[rev-vdW-DF2] AlF/IrAl(110), Al/Ir-terminated surface, surface cell area 1.02 nm² (remark: not checked against measurements; the surface itself rearranges): coverage-averaged adsorption energy at 13.7/nm², per adsorbate, negative when stable = -2.20 eV
[rev-vdW-DF2] C6H6/Ru(10-11), surface cell area 1.59 nm² (remark: not checked against measurements; a forced packing, past saturation): coverage-averaged adsorption energy at 3.2/nm², per adsorbate, negative when stable = -1.61 eV
[RPBE//rev-vdW-DF2] an adlayer of C2H4 on Ir(211), 1.09 nm² cell: coverage-averaged adsorption energy at 0.9/nm², per adsorbate, negative when stable = -1.32 eV, coverage-averaged adsorption energy at 1.8/nm², per adsorbate, negative when stable = -1.31 eV, coverage-averaged adsorption energy at 2.7/nm², per adsorbate, negative when stable = -1.30 eV, coverage-averaged adsorption energy at 3.7/nm², per adsorbate, negative when stable = -1.10 eV, coverage-averaged adsorption energy at 5.5/nm², per adsorbate, negative when stable = -0.65 eV, coverage-averaged adsorption energy at 6.4/nm², per adsorbate, negative when stable = -0.33 eV
[r2SCAN+rVV10//rev-vdW-DF2] NH3/CoAl(110), Al/Co-terminated surface, surface cell area 0.91 nm² (remark: not checked against measurements; a forced packing, past saturation; the slab's lower magnetic state isn't used): coverage-averaged adsorption energy at 7.7/nm², per adsorbate, negative when stable = -0.51 eV, coverage-averaged adsorption energy at 8.8/nm², per adsorbate, negative when stable = -0.40 eV